{"formula": "a-InGaZnO4 at a low density of 5.53 g/cm³", "case": "In atom (bonded to 6 O; 3.66 Å from the defect) at interstitial H (charge -1; as H on metal; nearest metals Ga at 1.6 Å, Zn at 2.0 Å, Ga at 2.6 Å, Zn at 3.1 Å and In at 3.2 Å)", "xc": "LAK on r2SCAN geometries", "remark": "such values missed their lab check, which had only other elements; a learned potential made the glass; usually not the lowest form at this charge", "indium-115 quadrupolar coupling C_Q [MHz]": -168}